Simulation summary

* RhVOF4 (Cc): r2SCAN+U (remark: the magnetic order is undecided) maximum local moment m_max 1.51 μB, spontaneous magnetization 0.29 T, energy of the lowest non-ferromagnetic order relative to the ferromagnetic state 0.0 meV per magnetic atom
* NiMo2O6 (C2/m): r2SCAN+U mass per unit volume 5.86 g/cc, signed distance to the hull of all other phases (positive above) 111 meV/atom
* GaAlBN3 (P21): r²SCAN heat of formation -1.0 eV per atom
* Ti4GaB6 (Cmmm): GGA-PBEsol incompressibility 222 GPa
* cubic spinel ZnIn2O4: r²SCAN net spin moment 0.0 μ_B/atom
* MnFeSn4 (P4/nbm): r2SCAN with spin-orbit coupling in second variation orbital moment m_L of the most magnetic atom calculated with r²SCAN 0.010 μB
* Y2SnSe4 (R-3m): r²SCAN incompressibility 24 GPa
* TeO2(010) surface (P21/c): r2SCAN+rVV10 surface energy 0.2 J/m²